Within r2SCAN+rVV10, a (001) slab of orthorhombic CdCu2SiTe2S2 (space group No. 42) is found to have a surface energy per unit area of 0.48 J/m^2. orthorhombic ZnMg3S4 (space group No. 31) was studied in DD-RSH-CAM with spin-orbit coupling, where its calculated bandgap difference (lowest direct − fundamental, DD-RSH-CAM) equals 0.00 eV. A (001) slab of tetragonal In2S3 (space group No. 141) was studied in r2SCAN meta-GGA, where its ionisation energy equals 6.14 eV. The (211) surface of TiPtZn2 (space group Fm-3m) was studied in r2SCAN meta-GGA, where its work function equals 4.33 eV.